Simulation summary

Compound & Symmetry & Case & Functional & Remark & Result \\
\hline
B-Ta2O5 & C2/c & Bi on Ta's site & DFT-HSE06 & - & closest bismuth–oxygen distance, charge state +2 1.97 Å; magnitude of the Bi displacement from its lattice site for defect charge +2 0.27 Å; closest bismuth–oxygen distance, charge state +1 2.02 Å; magnitude of the Bi displacement from its lattice site for defect charge +1 0.16 Å; closest bismuth–oxygen distance, charge state 0 1.98 Å; magnitude of the Bi displacement from its lattice site for defect charge 0 0.04 Å \\
PZT 50/50 & #160 & Bi incorporated on the Pb sublattice, lattice site of multiplicity 3 and Wyckoff letter a, bonded to 9 O, bond lengths averaging 2.77 Å & DFT-r2SCAN & this charge state isn't settled & closest bismuth–oxygen distance, charge state -1 2.27 Å; magnitude of the Bi displacement from its lattice site for defect charge -1 0.27 Å \\
cuprite (cuprous oxide) & - & Bi incorporated on the Cu sublattice & DFT-HSE06 & - & closest bismuth–oxygen distance, charge state -1 2.34 Å; magnitude of the Bi displacement from its lattice site for defect charge -1 0.45 Å \\
monoclinic zirconia & - & Bi incorporated on the Zr sublattice & DD-RSH-CAM & - & closest bismuth–oxygen distance, charge state +1 2.05 Å; magnitude of the Bi displacement from its lattice site for defect charge +1 0.04 Å; closest bismuth–oxygen distance, charge state -1 2.16 Å; magnitude of the Bi displacement from its lattice site for defect charge -1 0.09 Å \\
zinc orthostannate & #91 & Bi incorporated on the Sn sublattice & DD-RSH-CAM & - & closest bismuth–oxygen distance, charge state +1 2.03 Å; magnitude of the Bi displacement from its lattice site for defect charge +1 0.01 Å; closest bismuth–oxygen distance, charge state -1 2.20 Å; magnitude of the Bi displacement from its lattice site for defect charge -1 0.13 Å \\
MgO & Fm-3m & Bi on Mg's site & DFT-r2SCAN & - & closest bismuth–oxygen distance, charge state +3 2.08 Å; magnitude of the Bi displacement from its lattice site for defect charge +3 0.01 Å; closest bismuth–oxygen distance, charge state 0 2.33 Å; magnitude of the Bi displacement from its lattice site for defect charge 0 0.01 Å \\
HZO & #2 & Bi incorporated on the Hf sublattice, ordered alloy & DFT-r2SCAN & - & closest bismuth–oxygen distance, charge state +1 2.08 Å; magnitude of the Bi displacement from its lattice site for defect charge +1 0.03 Å \\
cubic lanthanum oxide & #206 & Bi incorporated on the La sublattice, lattice site of multiplicity 8 and Wyckoff letter a, bonded to 6 O, bond lengths averaging 2.45 Å & DD-RSH-CAM & - & closest bismuth–oxygen distance, charge state +2 2.12 Å; magnitude of the Bi displacement from its lattice site for defect charge +2 0.00 Å; closest bismuth–oxygen distance, charge state 0 2.39 Å; magnitude of the Bi displacement from its lattice site for defect charge 0 0.01 Å; closest bismuth–oxygen distance, charge state -2 2.35 Å; magnitude of the Bi displacement from its lattice site for defect charge -2 0.87 Å \\